{"formula": "In5AlAs6", "sg": "P-4m2", "case": "at a pressure of 6 GPa", "xc": "PBEsol", "average volume per atom [Å³ per atom]": 25.0}